DFT results

Co2Sc7Se2 (Imm2, No. 44) by DFT-PBEsol => bulk modulus 89 GPa
Ir2LuTi2 (Fmmm, No. 69) by SevenNet-0 (machine-learned potential) (remark: doubtful: it relaxed to a cell whose proportions differ from the given one's by over 8%) => bulk modulus 138 GPa
S7Se3W5 (Cm, No. 8) by PET-OMat-S+D3(BJ) (machine-learned potential) => bulk modulus 58 GPa
Sb2SnTi6 (P-62m, No. 189) by PET-OMAD-S (machine-learned potential) => bulk modulus 113 GPa